First-principles data

At the r2SCAN level, a defect pair of N substituting for O and Sb substituting for Sn in rutile SnO₂ shows a transition level above valence band (+1/0) of 0.94 eV.
At the r²SCAN with HSE06 band edges level, Zr on Sc's site in delafossite CuScO2 [R-3m] (remark: further charges may be stable) shows a zero phonon line (hole capture at charge -1) of 2.65 eV, a relaxation energy (hole capture at charge -1) of 0.59 eV, a mean phonon energy (hole capture at charge -1) of 55 meV, a lower bound on the Huang Rhys factor (hole capture at charge -1) of 10.7, a classical barrier to nonradiative capture (hole capture at charge -1) of 1.78 eV and an emission peak if radiative (hole capture at charge -1) of 2.06 eV.
According to r²SCAN+rVV10 with HSE06 band edges, interstitial Ba in BaB2Se4 [Cc] (in the growth that favours it most) (remark: further charges may be stable) has a formation energy with Fermi level at valence band top (charge +2) of 1.36 eV.
At the r2SCAN level, the (110) facet of wakefieldite (YVO₄) (top layer 2 O, then YV, from the bulk band edges) shows an electron affinity of 4.8 eV.
At the HSE06 level, the (10-2) facet of monoclinic AgZnPO₄ [P2₁/c] (top layer O, then ZnO, from the bulk band edges) shows an electron affinity of 4.0 eV.
According to r2SCAN, a random alloy of Cu2ZnSn0.125Ge0.875S4 [Pmn21] has a mixing energy of 1.5 meV/atom, an interaction parameter of 0.113 eV per shared site, a density of 4.43 g/cm³ and a volume above Vegard's law of 0.0 %.
At the r2SCAN level, the (100) surface of Pb3O4 [Pbam] (ending in 2 O over 3 Pb) shows a tensile surface stress averaged over directions of -0.2 N/m.
According to r²SCAN+rVV10 with HSE06 band edges, In vacancy in InAl2Sb3 [Cc] (in the growth that favours it most) has a formation energy with Fermi level at valence band top (charge +1) of 2.10 eV, a formation energy with Fermi level at valence band top (charge 0) of 2.73 eV, a formation energy with Fermi level at valence band top (charge -2) of 3.60 eV and a formation energy with Fermi level at valence band top (charge -3) of 4.40 eV.
At the HSE06 level, the (100) surface of Bi2O3 [P-421c] (ending in O over Bi and O, from the bulk band edges) shows an ionization potential of 6.2 eV.
At the r²SCAN with HSE06 band edges level, N on O's site in tetragonal YOF [P4/nmm] shows a zero phonon line (electron capture at charge 0) of 4.32 eV, a relaxation energy (electron capture at charge 0) of 1.45 eV, a mean phonon energy (electron capture at charge 0) of 50 meV, a lower bound on the Huang Rhys factor (electron capture at charge 0) of 28.7, a classical barrier to nonradiative capture (electron capture at charge 0) of 1.43 eV and an emission peak if radiative (electron capture at charge 0) of 2.87 eV.
At the HSE06 level, the (001) facet of tetragonal Sc₂WO₆ [P4₂/mnm] (top layer Sc, then 2 O, from the bulk band edges) shows an ionization potential of 5.4 eV.
At the HSE06 level, the (130) facet of orthorhombic Ba₂InAlSe₅ [Cmc2₁] (top layer 2 Se, then 2 Se, from the bulk band edges) shows an ionization potential of 5.9 eV.
At the HSE06 level, a defect pair of Sn substituting for In and F at an interstitial site in monoclinic InGaZnO₄ [P2/m] (alloy with ordered site occupancy) (remark: Sn_In–F_i(0) is lower with its parts further apart; Sn_In–F_i can rearrange into a lower defect) shows a net spin moment (charge 0) of 0 μB.
According to r2SCAN, a neutral Ga vacancy in Y3Pt2Ga9 [Immm] (site 2d at 0.5 0 0.5, Ga-rich) has a change of net moment of 0.0 μB.
According to r2SCAN, the (10-1) surface of Zn2(BO3)(OH) [P21] (ending in OH over Zn) has an empty surface states below conduction bottom of 0.24 eV and a tensile surface stress averaged over directions of 2.4 N/m.
At the r²SCAN+rVV10 with HSE06 band edges level, interstitial H in anorpiment (As2S3) [P-1] shows a zero phonon line (hole capture at charge 0) of 1.39 eV, a relaxation energy (hole capture at charge 0) of 0.55 eV, a mean phonon energy (hole capture at charge 0) of 20 meV, a lower bound on the Huang Rhys factor (hole capture at charge 0) of 27.7, a classical barrier to nonradiative capture (hole capture at charge 0) of 0.32 eV and an emission peak if radiative (hole capture at charge 0) of 0.84 eV.
According to r2SCAN, the (001) surface of Cu3V2O9(O2) [C2/m] (ending in half a plane of O over 2 O, V and O, from the bulk band edges) has an ionization potential of 7.1 eV.
According to r2SCAN, the (001) facet of orthorhombic Y₃Si [Pnma] (top layer 2 Y, then Y) has a tensile surface stress averaged over directions of 0.6 N/m.
According to HSE06, the (102) facet of orthorhombic SrNiC₂ [Amm2] (top layer Ni, then Sr, from the bulk band edges) has an ionization potential of 3.5 eV.
At the r²SCAN+rVV10 with HSE06 band edges level, Cl on Se's site in BiIn2Se4 [P4/nnc] (in the growth that favours it most) (remark: further charges may be stable) shows a formation energy with Fermi level at valence band top (charge +1) of -0.51 eV and a formation energy with Fermi level at valence band top (charge -1) of 2.90 eV.
At the r²SCAN+U level, tetragonal BaMoO₃ [P4/mmm] shows a net magnetic moment of 0.0 μB per atom.
According to r²SCAN with HSE06 band edges, a vanadium vacancy defect in brannerite-type MgV₂O₆ [C2/m] has a transition level above valence band (0/-1) of 1.75 eV, a transition level below conduction band (0/-1) of 2.41 eV, a transition level above valence band (-1/-2) of 3.00 eV and a transition level below conduction band (-1/-2) of 1.16 eV.
At the r²SCAN on a learned potential's paths level, migration of the Al interstitial in hexagonal BaRu₂Al₉ [P6/mmm] (path: the easiest) shows a migration barrier of 1.09 eV.
At the HSE06 level, a random alloy of Mo0.639W0.361Se2 [P63/mmc] shows a calculated band gap with spin-orbit coupling of 1.40 eV, a calculated least direct gap of 1.84 eV and a calculated gap bowing of 0.02 eV.